DFT results

## anatase (titanium dioxide), Ti-site Fe, charge 0, spin 2, about D2d symmetry, nucleus: Ti with 6 O at 1.88 to 2.01 Å, 3.04 Å from the atom with the most spin, mean of 4 alike
hybrid DFT (HSE06) results
remark: not checked against measurements
CQ(⁴⁷Ti): 4.49 MHz
quadrupole asymmetry parameter: 0.23